DFT results

When a Ti atom (in Cl3Ti; bonded to 3 Cl, and to 2 O of the surface) of the adsorbed product of the step TiCl3* → TiCl2* + Cl* (earlier: TiCl4 dissociates at its bond to Cl) on bare monoclinic ZrO2(-111) (coverage 0.75 per nm²) is calculated with HSE06 ΔSCF on r2SCAN+rVV10 geometries (remark: its lab check passed, but had no case like this; its calibration, in a metal, may not carry over; the product may have lower forms; less sure, as electrons probably drifted into a level that the hole pulls down; less sure for a transition metal in a compound), the EB(Ti 2p3/2) (adsorbate-free surface E_vac = 0, calibrated to one experimental line) is 463.04 eV.

When a Ti atom (bonded to 5 N at 2.05 to 2.25 Å and 1 Si at 2.87 Å; 1.9 Å from the defect's centre; in the electrode's outer plane against the amorphous SiO2) at an O vacancy (2.0 Å into the amorphous SiO2 from the electrode's outer plane) in a stack of a-HfO₂/a-SiO₂ MIM structure (TiN(001) electrodes, added O dose of 1.7 × 10¹⁴ atoms/cm²) is calculated with r2SCAN ΔSCF (remark: atoms' shifts narrowly missed their lab check; one small model of the interface; the stack has a lower, rebuilt form), the Ti 2p3/2 core-electron binding energy (CEBE) from the Fermi level, with one-line calibration to experiment is 455.56 eV and the Ti 2p BE shift vs. the mean BE inside the defect-free electrode is 0.44 eV.

When a surface Ti atom (bonded to 5 O, and to C of the adsorbate; 0.7 Å below the adsorbate-free surface's top heavy atom) beside intact adsorbed AlMe3 on TiO₂(101) (anatase, clean surface) (coverage = 0.86/nm2) is calculated with HSE06 ΔSCF on r2SCAN+rVV10 geometries (remark: its lab check passed, but had no case like this; its calibration, in a metal, may not carry over; less sure, as electrons probably drifted into a level that the hole pulls down; less sure for a transition metal in a compound), the EB(Ti 2p3/2) (adsorbate-free surface E_vac = 0, calibrated to one experimental line) is 463.52 eV.

We ran PBEsol ΔSCF on r2SCAN+rVV10 geometries on a Ti atom (bonded to 4 O) of intact adsorbed Ti(OiPr)4 on bare Mo(110) (coverage 0.65 per nm²) (remark: its lab check passed, but had no case like this; its calibration, in a metal, may not carry over; less sure for a transition metal in a compound) and found that its Ti 2p3/2 core-level binding energy (CLBE, Fermi-level reference, aligned to one measured peak) is 455.40 eV.

When a surface Ti atom (bonded to 5 N, and to O of the adsorbate; level with the adsorbate-free surface's top heavy atom) beside the adsorbed product of the step CoCp(CO)2 → Co(C5H5)(CO)* + CO* on pristine TiN (100) facet (coverage = 0.86/nm2) is calculated with PBEsol ΔSCF on r2SCAN+rVV10 geometries (remark: its lab check passed, but had no case like this; its calibration, in a metal, may not carry over; the product may have lower forms), the Ti 2p3/2 core-level binding energy (CLBE, Fermi-level reference, aligned to one measured peak) is 455.01 eV.